Simulation summary

With GGA-PBEsol, we obtain for Sn at the W position (site 1 of 2) in Mo3WN4 (Cm, monoclinic) (1 in 4) a near-Fermi-level density of states (DOS, window half-width ≈ 0.4 eV) of 0.405 states/eV per atom.
Calculations on a sheet of TaNbS4 with r²SCAN (remark: doubtful: the cell and its end members may not have kept one structure) yield an E_mix (reference: TaS2 and NbS2 sheets of the same type) of -4.588 meV/atom.
With PET-OMAD-S (machine-learned potential), we obtain for WGeSi (Cmmm, orthorhombic) (remark: without LO-TO splitting) a highest Γ-point phonon frequency of 384 cm-1.
With rev-vdW-DF2, we obtain for B1 indium nitride (001) (9.3 Å film) a calculated Eg of 0.00 eV. In experiments on bulk InN (P63mc), the band gap is 0.7 eV (300 K, direct).
Calculations on Zn2MgSiO5 (P4/nmm, tetragonal) with GGA-PBE (remark: doubtful) yield a hole effective mass mh* harmonically averaged over directions of 1.742 mₑ.
Calculations on a thin (001)-oriented layer of zirconium carbide (about 12 Å thick) with GGA-PBE yield a near-Fermi-level density of states (DOS, window half-width ≈ 0.2 eV) of 0.166 states/eV per atom.
Calculations on the (010) surface of SnPbSi4Ge6 (Cm) (18.3 Å film) with r²SCAN yield a calculated Eg of 0.00 eV.
Calculations on NiCuSi (F-43m) with revPBE yield a K0 of 129 GPa.